Q: What does r2SCAN give for triclinic IrCoSe$_6$ [P$\bar{1}$]?
A: The average Bader volume per Co atom is 10.6 Å3, the average Bader volume per Ir atom is 17.8 Å3 and the average Bader volume per Se atom is 21.6 Å3.

Q: What does r2SCAN give for tetragonal Pd$_9$Mg$_2$Y [P4/mmm]?
A: The reflectance (λ = 450 nm) is 58 %, the reflectance (λ = 550 nm) is 53 %, the reflectance (λ = 633 nm) is 50 % and the reflectance (λ = 650 nm) is 50 %.

Q: What does r2SCAN give for Cu4AgZn2 [Immm]?
A: The density of states at the Fermi energy is 0.28 per eV per atom.

Q: What does r2SCAN give for tetragonal Zn$_4$CuHf [P4/mmm]?
A: The Cu–Zn nearest-neighbor distance is 2.54 Å, the shortest Zn–Zn bond length is 2.62 Å and the Hf–Zn nearest-neighbor distance is 2.88 Å.

Q: What does r2SCAN+U give for monoclinic Mn$_2$Ag$_5$F$_{12}$ [C2/m]?
A: The electron band mass is 3.50 m₀.

Task: estimate the r2SCAN result for hexagonal AlZn$_3$V$_3$ [P6$_3$/m].
Answer: V-3d N(E$_F$) per eV per V atom 1.06, Zn-3d N(E$_F$) per eV per Zn atom 0.010 and Al-3p N(E$_F$) per eV per Al atom 0.20

Q: What does r2SCAN give for orthorhombic OsSr$_2$KO$_5$ [Immm]?
A: The hull distance is 0.0 meV per atom, the crystal binding energy relative to isolated atoms is 5.19 eV per atom, the density is 5.90 g/cc and the SOC-corrected formation energy is -2.214 eV per atom.

Task: estimate the r2SCAN+rVV10 shifted to the HSE06 gap result for orthorhombic Fr$_2$B$_2$S$_5$ [Cmcm].
Answer: absorption threshold for vertical transitions at α = 1 μm⁻¹ 3.58 eV, computed absorption onset energy minus bandgap 0.03 eV, absorption threshold for vertical transitions at α = 10 μm⁻¹ 3.96 eV, direct-transition absorption coefficient α(589 nm) 0.00 per μm and limiting efficiency of a 0.5-micrometre-thick solar cell based on the direct absorption spectrum 0.9 %

Q: What does r2SCAN give for hexagonal AlW$_2$B [P6$_3$/mmc]?
A: The W–B nearest-neighbor distance is 2.15 Å and the W–Al nearest-neighbor distance is 2.76 Å.

Q: What does r2SCAN give for tetragonal Zn$_4$Ca$_5$Ge [P4/mmm]?
A: The formation energy from the elements is -0.3 eV per atom.

Q: What does r2SCAN give for hexagonal AgLa$_3$SiSe$_7$ [P6$_3$]?
A: The energy separation ΔE to the next valence band is 0.00 eV.

Task: estimate the r2SCAN result for hexagonal Al$_6$FeGe$_2$ [P$\bar{6}$2m].
Answer: net magnetization 0.0 Bohr magnetons per atom

Q: What does r2SCAN give for YSc2InC [P4/mmm]?
A: The Sc–C nearest-neighbor distance is 2.29 Å, the Y–C nearest-neighbor distance is 2.43 Å and the Y–In nearest-neighbor distance is 3.24 Å.

Q: What does HSE06 give for Ba(OH)2·H2O [Pmc21]?
A: The computed E$_g$ is 6.1 eV.

Q: What does r2SCAN give for orthorhombic Y$_5$AsSe$_4$ [Immm]?
A: The density of states at the Fermi energy is 0.45 per eV per atom.

Task: estimate the r2SCAN+rVV10 result for triclinic C$_6$H$_6$LaNO$_8$S [P$\bar{1}$].
Answer: V$_{zz}$ at the N nucleus 4.13 ×10²¹ V/m², EFG asymmetry (N) 0.05, unsigned quadrupole coupling constant (QCC) of N 2.04 MHz, highest-frequency N NQR line 1.56 MHz, V$_{zz}$ at the La nucleus -7.24 ×10²¹ V/m² and EFG asymmetry (La) 0.22